compound, symmetry, case, method, remark, result, experiment
Ge3C(11-20), P3m1, 5.3 Å thick film, PBE, doubtful: it includes the strain energy of another functional's geometry, surface energy 0.47 J/m2, -
CdZnTe2(11-20), R3m, 8.9 Å thick film, PBE, doubtful: it includes the strain energy of another functional's geometry, surface energy 0.23 J/m2, -
KFeSe2, C2/c, "neutral Vac_K, 32-atom cell, chemical potentials of the pure elements", MACE-MPA-0 (machine-learned potential), doubtful: it relaxed to a cell whose proportions differ from the given one's by over 8%, defect formation energy 2.11 eV, -
CdZn5Se5Te, Cm, "neutral Se_i, 36-atom cell, chemical potentials of the pure elements", SevenNet-0 (machine-learned potential), -, defect formation energy 1.47 eV, -
ZrVSe4(010), Pc, 19.0 Å thick film, PBEsol, -, surface energy 0.96 J/m2, -
fct CoPt, -, "neutral Vac_Pt, 32-atom simulation cell", LDA, -, density of states within about 0.4 eV of the Fermi level 1.365 states/eV per atom; spin polarisation near the Fermi level -47.49 %; net spin moment of the cell 33.59 μB; largest spin moment on one atom 1.773 μB, -
C, -, "Si_C in a sheet, in-plane biaxial strain ε = +3.2%, substitution fraction 1/32", HSE03, -, calculated widest gap near the Fermi level 0.280 eV; calculated gap between filled and empty levels 0.280 eV, -
Sn3Se4S2, P-1, "two-dimensional crystal, thickness 1 layer", SevenNet-0+D3(BJ) (machine-learned potential), -, cleavage energy 0.31 J/m2, -
corundum (Al2O3), -, "(0001) surface plane, 10.8 Å thick film", rigid-ion Morse (force field), -, surface energy 2.74 J/m2, "Al2O3 (R-3c): mean surface energy 1 J/m² (from equilibrium with liquid nickel, sessile drop)"
AlBN2(010), Cm, 8.2 Å thick film, HSE06@PBE, -, electron affinity 2.39 eV, -
Ga2AlAs3, P2_1, "neutral Vac_Al, 24-atom simulation cell", r2SCAN, -, mean outward shift of the defect site's first shell of neighbours -0.079 Å; largest shift of a host atom 0.178 Å, -
GaAl3N3P(11-20), P3m1, 6.6 Å thick film, r2SCAN, doubtful: it includes the strain energy of another functional's geometry, surface energy 1.02 J/m2, -
Al3GaO6, Cm, "H_O (site 3 of 6), sublattice concentration 1/24", PBE, doubtful: it includes the strain energy of another functional's geometry, substitution energy 6.79 eV, -
O1-NiO2, -, "two-dimensional crystal, 2 monolayers", rev-vdW-DF2, -, ionization energy 8.24 eV, -
SnSb2S2Te2, R-3m, -, LDA, "doubtful: the average over energy may be far from the value at the Fermi level itself, and can even change the other way", density of states within about 0.4 eV of the Fermi level 0.354 states/eV per atom, -
Si5GeN8, Pm, "neutral Ge_i, 28-atom simulation cell", r2SCAN, -, calculated widest gap near the Fermi level 2.692 eV; calculated gap between filled and empty levels 0.954 eV, -
Mn3Pt(0001), P6_3/mmc, 8.0 Å thick film, PET-OMat-S (machine-learned potential), -, surface energy 2.18 J/m2, -
Fe4Ni, C2/m, "(100) surface, 17.2 Å film", EAM (force field), -, surface energy 1.93 J/m2, -
orthorhombic Co2Si, -, "neutral B_i, 24-atom simulation cell", PBE, -, density of states within about 0.4 eV of the Fermi level 0.833 states/eV per atom; spin polarisation near the Fermi level -12.01 %; net spin moment of the cell 5.363 μB; largest spin moment on one atom 0.522 μB, -
AuAg2, P-3m1, "In_Ag, doped with 25% indium", PBEsol, -, density of states within about 0.4 eV of the Fermi level 0.291 states/eV per atom, -
GeSi3, Fmm2, "(100) surface, 11.7 Å film, hydrogen-capped", PBE, -, electron affinity 3.73 eV, -
Cd5Zn2S7, R3m, -, vdW-DF2, -, calculated widest gap near the Fermi level 0.856 eV; calculated gap between filled and empty levels 0.856 eV, -
Si12C10SnGe, Amm2, -, PBE, doubtful: it includes the strain energy of another functional's geometry, energy of mixing from Si6C5Ge and Si6C5Sn in the Pmm2 structure 2.503 meV/atom, -
W3Fe3Ge2, Pmmm, -, SevenNet-0 (machine-learned potential), doubtful: it relaxed to a cell whose proportions differ from the given one's by over 8%, volume 13.7 Å³/atom, -